Computed values

We ran hybrid DFT (HSE06) on tetragonal Ir4Mg3Ta (P4/mmm) and found that its D(E) averaged from about 0.2 eV below to about 0.2 eV above EF is 0.172 states/eV per atom.
When ScAgZnAl (F-43m) (on the lattice of ScCuZnAl) is calculated with DFT-PBEsol, the D(E) averaged from about 0.2 eV below to about 0.2 eV above EF is 0.281 states/eV per atom, the average band velocity magnitude at EF is 8.157 10⁵ m/s, the Drude plasma energy ħω_p averaged over directions is 5.782 eV and the direction-averaged ρλ is 12.05 10⁻¹⁶ Ω m².